Computed values

| Crystal | Space group | Functional | Remark | Formation energy referenced to the I4/mmm phases of Ti2Al3 and Ni2Al3 [meV atom⁻¹] |
|---|---|---|---|---|
| Ti3NiAl6 | #38 | DFT (r2SCAN) | doubtful: the cell and its end members may not have kept one structure | 67.48 |
| TiNi3Al6 | Amm2 | DFT-PBEsol | doubtful: the cell and its end members may not have kept one structure | 55.91 |
| TiNiAl3 | #63 | MS2 | doubtful: it includes the strain energy of another functional's geometry | 151.2 |